## YZrSb (#129)
r2SCAN+rVV10 results
electronic density of states N(EF) with SO coupling: 0.70 per eV per atom

## Y3Mg3CuAuZn (#174)
r2SCAN meta-GGA results
electronic density of states N(EF) with SO coupling: 0.78 per eV per atom

## MgFeSn2 (Cmcm)
r2SCAN meta-GGA results
electronic density of states N(EF) with SO coupling: 0.48 per eV per atom

## FeRh6Pt (#123)
r2SCAN meta-GGA results
electronic density of states N(EF) with SO coupling: 1.20 per eV per atom
E_coh with spin-orbit coupling: 5.22 eV per atom

## BaPdAuGa2 (#129)
r2SCAN meta-GGA results
electronic density of states N(EF) with SO coupling: 0.41 per eV per atom

## NiRh12Ir3 (#123)
r2SCAN meta-GGA results
electronic density of states N(EF) with SO coupling: 1.13 per eV per atom
E_coh with spin-orbit coupling: 5.43 eV per atom

## Ta4NiPt (#124)
r2SCAN meta-GGA results
electronic density of states N(EF) with SO coupling: 0.72 per eV per atom
E_coh with spin-orbit coupling: 6.99 eV per atom

## Hf2CTe (#160)
r2SCAN meta-GGA results
electronic density of states N(EF) with SO coupling: 0.16 per eV per atom

## Rb2CaNpO6 (#225)
r2SCAN meta-GGA results
electronic density of states N(EF) with SO coupling: 0.81 per eV per atom

## HfMn4B2 (Cmmm)
r2SCAN meta-GGA results
electronic density of states N(EF) with SO coupling: 0.40 per eV per atom
E_coh with spin-orbit coupling: 4.82 eV per atom

## Na3Rh2USe6 (C2/m)
r2SCAN meta-GGA results
electronic density of states N(EF) with SO coupling: 0.08 per eV per atom

## Mg4PtCu (I422)
r2SCAN meta-GGA results
electronic density of states N(EF) with SO coupling: 0.37 per eV per atom
E_coh with spin-orbit coupling: 3.07 eV per atom

## In9Sn4S17 (#55)
r2SCAN meta-GGA results
electronic density of states N(EF) with SO coupling: 0.08 per eV per atom

## Y2Sc3Sn4 (#14)
r2SCAN meta-GGA results
electronic density of states N(EF) with SO coupling: 0.48 per eV per atom

## LaAgAuSn (F-43m)
r2SCAN meta-GGA results
electronic density of states N(EF) with SO coupling: 0.41 per eV per atom

## SrPtIn5 (#123)
r2SCAN meta-GGA results
electronic density of states N(EF) with SO coupling: 0.33 per eV per atom